Computed values

PW91 gives PbSr3F8 in C2/m (remark: doubtful) a hole mass (harmonic mean over directions) of 5.002 m_e.